Crystal & Space group & Case & Theory & Remark & Result \\
\hline
HfO2 (polar orthorhombic Pca2₁) doped with Sm on 18.8% of the cation sublattice and charge-balanced by vacancies on 4.69% of O sites & - & zero pressure, one Hf26Sm6O61 SQS & r2SCAN+rVV10 & the polar phase is strongly distorted & theoretical density 9.808 g/cc; effective polar optical phonon frequency 272 1/cm \\
gaseous AlCp3 & - & - & PBE0-D3(BJ) & - & molecular dipole moment 0.67 D; orbital energy of the HOMO -6.25 eV; theoretical ε_LUMO − ε_HOMO 5.48 eV; E_ZPE 658.1 kJ/mol; standard entropy S° at 298 K 510 J/(mol K); wavenumber of the strongest IR-active mode in the harmonic approximation 823 1/cm \\
clean NiAl(110) surface & - & Ti atom (bonded to 4 I, and to Ni of the surface) of intact adsorbed TiI4, 1.08 nm⁻² coverage & RPBE ΔSCF on r2SCAN+rVV10 geometries & its lab check passed, but had no case like this; its calibration, in a metal, may not carry over; at best metastable, as a reacted form is lower; less sure for a transition metal in a compound & Ti 2p3/2 BE (vs. E_F, one-point calibration to experiment) 454.61 eV \\
β-Ga2O3 & C2/m & interstitial Ni, in the lowest form on its migration path & r2SCAN & a rival form or path lies close; the supercell may bias an open shell's anisotropy; not checked against measurements & lowest principal elastic dipole moment at charge +1 and E_F = E_v (positive sign: defect expands the lattice) 6.7 eV; intermediate principal value of the elastic dipole tensor (positive = expansive) for charge state +1, Fermi level at the VBM 13.6 eV; largest principal value of the elastic dipole tensor in charge state +1 with the Fermi level at the VBM (positive for lattice expansion) 15.3 eV \\
slab model of the tetragonal ZrO2 (112) surface (P42/nmc, free-standing, 5 cation layers) & - & pristine surface, fixed symmetry, indexed using lattice parameters 3.6, 3.6 and 5.2 Å & HSE06 on r2SCAN+rVV10 geometries & not checked against measurements & relative energy of the parent bulk polymorph, referenced to bulk monoclinic P21/c 95.3 meV per cation \\
aqueous conversion of [Sn(C3H4N2)(OH)(H2O)2]⁺ (distorted seesaw, singlet, ligand bound by 1 ring N, protonated at ring N) to [Sn(C3H4N2)(OH)(H2O)]⁺ (trigonal pyramidal, singlet, ligand bound by 1 ring N, protonated at ring N) & - & balanced by liquid water; ligand, in any protonation state: pyrazole & ωB97M-V/SMD//B3LYP-D4 with no outer waters & not checked against measurements & standard Gibbs energy change at 25 °C -4.3 kJ/mol \\
gaseous Pt(CO)2(NCMe) & - & name: (acetonitrile)dicarbonylplatinum & ωB97X-D3(BJ) & - & Hirshfeld atomic charge of Pt 0.10 e; Hirshfeld fragment charge of each CO ligand -0.12 e; Hirshfeld charge on the acetonitrile ligand 0.15 e \\
an isolated pair of neutral H and V atoms & - & lowest electronic state found, relative to the separate atoms & scalar-relativistic CCSD(T) & not checked against measurements & E_int at R = 0.25 Å 380.6 eV; E_int at R = 0.3 Å 258.8 eV; E_int at R = 0.35 Å 179.6 eV; E_int at R = 0.4 Å 126.9 eV; E_int at R = 0.45 Å 91.02 eV; E_int at R = 0.5 Å 66.48 eV \\
BCl3 adsorbed on a free monolayer of WSe2 & - & coverage 0.66 per nm², intact & ωB97M-V//r2SCAN+rVV10 & not checked against measurements & adsorption energy (negative if bound) -0.45 eV \\
a-InGaZnO4 (6.9 OH/nm²) & - & Mg atom (in HMgO; bonded to O, and to 3 O of the surface) of the adsorbed product of the step O-Mg(C5H5)* + H2O → O-Mg(OH)* + CpH (earlier: MgCp2 binds at O-H and loses Cp as CpH), 0.86 nm⁻² coverage & r2SCAN+rVV10 & one small patch, and a learned potential made the glass; the surface is metastable, as it has a lower form; the product may have lower forms & d(Mg–O) 1.99 Å; d_min(Mg_ads–O_surf) 2.00 Å; longest adsorbate–surface Mg–O bond 2.15 Å; Δz above the uppermost heavy atom of the adsorbate-free surface -0.5 Å \\
glassy HfO2 & - & reaction Hf-O + NH3 → Hf-NH2 + H-O of one molecule with one Hf-O bond, TS for attack on Hf at one typical site: 2.25 Å bond, Hf with 6 O neighbors, leaving O with 3 Hf neighbors, angles to the bond 106° and 140° & r2SCAN+rVV10 & a learned potential made the glass; other bonds change too; the attacked bond doesn't fully break & imaginary frequency ω_i of the unstable mode in an otherwise rigid glass 1123 1/cm; Hf–O distance (attacked atom to leaving atom) 2.28 Å; Hf–N_mol distance at the attacked Hf 2.44 Å; distance of the transferred hydrogen atom from the molecule's nitrogen atom 1.35 Å; O···H distance (leaving atom to transferred atom) 1.22 Å \\
TiO2 in the α-PbO2 structure with 2 Ti replaced by In and 1 oxygen vacancy in a cell of 8 formula units & - & most stable configuration found, fully relaxed cell, P1 symmetry & r2SCAN+rVV10 & not checked against measurements; the α-PbO2-type cell is partly reconstructed; the α-PbO2-type cell's phonons weren't tested & shortest lattice parameter 4.700 Å; middle lattice parameter 5.026 Å; longest cell parameter 5.391 Å; formula unit volume V_fu 31.68 Å3; largest displacement magnitude u_max from ideal positions 0.85 Å \\
pristine W(110) & - & ordered monolayer of the thiol C10H5F17S (R-SH → RS* + ½ H2, R = 1H,1H,2H,2H-perfluorodecyl), coverage 2.83 molecules nm⁻², 1 per surface cell & rev-vdW-DF2 & - & gauche defect count of the molecular tails 0 per cell; average number of bonds formed with the substrate 3 per molecule; mean bonding distance between sulfur in the molecule and tungsten in the surface 2.44 Å \\
an As dangling bond (backed by one As, one Ga and one In) near the interface of Al2O3 on As-terminated In0.5Ga0.5As(001) & - & 1.4 Å into the In0.5Ga0.5As from interface 2, the lower As-terminated (001) face of In0.5Ga0.5As against Al2O3, total charge +1, reaction: As-H + H on an anion → bare As + H2 & HISS + transition-state theory with a kT/h prefactor & one path at one site in one model; the bonds that change differ from those named; more than one step, with one saddle converged; not checked against measurements & log10(k_forward [s⁻¹]), ZPE included, at 125 °C -0.6; log10(k_forward [s⁻¹]), ZPE included, at 400 °C 5.1 \\
gas-phase reaction [Zn(SiMe3)2]2 → 2 Zn(SiMe3)2 & - & - & ωB97M-V//PBE0-D3(BJ) & not checked against measurements; the dimer is a loose pair & ΔH_diss at 298 K 68.2 kJ/mol; reaction Gibbs free energy at 298 K and 1 bar 4 kJ/mol; reaction Gibbs free energy at 500 K and 1 bar -43 kJ/mol; reaction Gibbs free energy at 700 K and 1 bar -90 kJ/mol \\
the gas-phase dissociation AlH(NH2) → AlH + NH2 & - & - & CCSD(T)//ωB97X-D3(BJ) & not checked against measurements & BDE at 0 K 3.05 eV \\